Q: What does RPBE//rev-vdW-DF2 give for the reaction Ru(Me-amd)* + O* → Ru* + CH3NC(CH3)(O)NCH3* on Ru(10-15) (Me-amd: N,N'-dimethylacetamidinate) (remark: the saddle has no imaginary mode on a rigid slab; the saddle is only one stage's, and another may be higher; the barrier may be too low, as DFT didn't follow the whole path; DFT didn't follow the whole path)?
A: The ΔE‡ from the separately adsorbed reactants is 2.70 eV.

Task: estimate the rev-vdW-DF2 result for the reaction MoHCp(CO)3* + O* → MoH(CO)3* + cyclo[CH(O)CHCHCHCH]* on Mo(110) (remark: this method missed its lab check; only an estimate, as no saddle converged).
Answer: ΔE‡ from the separately adsorbed reactants 3.03 eV